DFT results

With PBEsol, we obtain for the Sb_Hg defect (site 1 of 3) in MgCd3Hg3S7 (space group P1, #1) (1 of 6 replaced) a theoretical widest gap in the density of states around EF of 0.786 eV and a theoretical gap between the highest occupied and lowest unoccupied levels of 0.000 eV.